Simulation summary

amorphous InGaZnO4 of low density (5.24 g/cm³) (defect-free) was studied in HSE06 ΔSCF on r2SCAN geometries (remark: such values missed their lab check; a learned potential made the glass), where its change in the mean binding-energy difference O 1s less In 3d (relative to crystalline In2O3, highest of 8 quenched samples) equals 0.28 eV, its scatter (1σ) of the change in the mean binding-energy difference O 1s less In 3d (over 8 quenched samples) equals 0.11 eV, its change in the mean binding-energy difference O 1s less Zn 2p (relative to crystalline ZnO, mean over 8 quenched samples) equals -0.28 eV, its change in the mean binding-energy difference O 1s less Zn 2p (relative to crystalline ZnO, lowest of 8 quenched samples) equals -0.40 eV, its change in the mean binding-energy difference O 1s less Zn 2p (relative to crystalline ZnO, highest of 8 quenched samples) equals -0.10 eV and its scatter (1σ) of the change in the mean binding-energy difference O 1s less Zn 2p (over 8 quenched samples) equals 0.1 eV.

Within r2SCAN ΔSCF, amorphous 2:1:2 indium-gallium-zinc oxide (quenched structure 1, no defects) (remark: such values missed their lab check; a learned potential made the glass) is found to have a change in the mean binding-energy difference O 1s less In 3d (relative to crystalline In2O3) of 0.12 eV, a change in the mean binding-energy difference O 1s less Ga 2p (relative to crystalline β-Ga2O3) of -0.30 eV and a change in the mean binding-energy difference O 1s less Zn 2p (relative to crystalline ZnO) of -0.45 eV.

Within r2SCAN ΔSCF, amorphous In-Ga-Zn oxide (In:Ga:Zn = 5:1:3) (defect-free, quenched sample 1) (remark: such values missed their lab check; a learned potential made the glass) is found to have a change in the mean binding-energy difference O 1s less In 3d (relative to crystalline In2O3) of -0.05 eV, a change in the mean binding-energy difference O 1s less Ga 2p (relative to crystalline β-Ga2O3) of -0.59 eV and a change in the mean binding-energy difference O 1s less Zn 2p (relative to crystalline ZnO) of -0.55 eV.

Within r2SCAN ΔSCF, amorphous 2:1:1 indium-gallium-zinc oxide (quenched structure 6, no defects) (remark: such values missed their lab check; a learned potential made the glass) is found to have a change in the mean binding-energy difference O 1s less In 3d (relative to crystalline In2O3) of 0.09 eV, a change in the mean binding-energy difference O 1s less Ga 2p (relative to crystalline β-Ga2O3) of -0.34 eV and a change in the mean binding-energy difference O 1s less Zn 2p (relative to crystalline ZnO) of -0.50 eV.

amorphous 4:1:1 indium-gallium-zinc oxide (quenched structure 4, no defects) was studied in r2SCAN ΔSCF (remark: such values missed their lab check; a learned potential made the glass), where its change in the mean binding-energy difference O 1s less In 3d (relative to crystalline In2O3) equals 0.00 eV, its change in the mean binding-energy difference O 1s less Ga 2p (relative to crystalline β-Ga2O3) equals -0.51 eV and its change in the mean binding-energy difference O 1s less Zn 2p (relative to crystalline ZnO) equals -0.53 eV.

Within HSE06 ΔSCF on r2SCAN geometries, amorphous 1:1:4 indium-gallium-zinc oxide (defectless) (remark: such values missed their lab check; a learned potential made the glass) is found to have a change in the mean binding-energy difference O 1s less In 3d (relative to crystalline In2O3, highest of 4 quenched samples) of 0.15 eV, a scatter (1σ) of the change in the mean binding-energy difference O 1s less In 3d (over 4 quenched samples) of 0.06 eV, a change in the mean binding-energy difference O 1s less Zn 2p (relative to crystalline ZnO, mean over 4 quenched samples) of -0.28 eV, a change in the mean binding-energy difference O 1s less Zn 2p (relative to crystalline ZnO, lowest of 4 quenched samples) of -0.37 eV, a change in the mean binding-energy difference O 1s less Zn 2p (relative to crystalline ZnO, highest of 4 quenched samples) of -0.12 eV and a scatter (1σ) of the change in the mean binding-energy difference O 1s less Zn 2p (over 4 quenched samples) of 0.11 eV.

amorphous 1:3:2 indium-gallium-zinc oxide (quenched structure 2, no defects) was studied in HSE06 ΔSCF on r2SCAN geometries (remark: such values missed their lab check; a learned potential made the glass), where its change in the mean binding-energy difference O 1s less In 3d (relative to crystalline In2O3) equals 0.27 eV, its change in the mean binding-energy difference O 1s less Ga 2p (relative to crystalline β-Ga2O3) equals -0.18 eV and its change in the mean binding-energy difference O 1s less Zn 2p (relative to crystalline ZnO) equals -0.25 eV.

amorphous In2O3 (defect-free, quenched sample 2) was studied in r2SCAN ΔSCF (remark: such values missed their lab check; a learned potential made the glass), where its change in the mean binding-energy difference O 1s less In 3d (relative to crystalline In2O3) equals -0.13 eV.

Within r2SCAN ΔSCF, amorphous 2:2:1 indium-gallium-zinc oxide (quenched structure 3, no defects) (remark: such values missed their lab check; a learned potential made the glass) is found to have a change in the mean binding-energy difference O 1s less In 3d (relative to crystalline In2O3) of 0.02 eV, a change in the mean binding-energy difference O 1s less Ga 2p (relative to crystalline β-Ga2O3) of -0.42 eV and a change in the mean binding-energy difference O 1s less Zn 2p (relative to crystalline ZnO) of -0.43 eV.

amorphous 5:1:6 indium-gallium-zinc oxide (quenched structure 4, no defects) was studied in HSE06 ΔSCF on r2SCAN geometries (remark: such values missed their lab check; a learned potential made the glass), where its change in the mean binding-energy difference O 1s less In 3d (relative to crystalline In2O3) equals -0.06 eV, its change in the mean binding-energy difference O 1s less Ga 2p (relative to crystalline β-Ga2O3) equals -0.48 eV and its change in the mean binding-energy difference O 1s less Zn 2p (relative to crystalline ZnO) equals -0.46 eV.

amorphous In-Zn oxide (In:Zn = 1:3) (defect-free, quenched sample 4) was studied in HSE06 ΔSCF on r2SCAN geometries (remark: such values missed their lab check; a learned potential made the glass), where its change in the mean binding-energy difference O 1s less In 3d (relative to crystalline In2O3) equals 0.01 eV and its change in the mean binding-energy difference O 1s less Zn 2p (relative to crystalline ZnO) equals -0.49 eV.

Within LAK ΔSCF on r2SCAN geometries, amorphous InZnO_x (In/Zn = 1/1) (quenched structure 2, no defects) (remark: such values missed their lab check; a learned potential made the glass) is found to have a change in the mean binding-energy difference O 1s less In 3d (relative to crystalline In2O3) of -0.14 eV and a change in the mean binding-energy difference O 1s less Zn 2p (relative to crystalline ZnO) of -0.44 eV.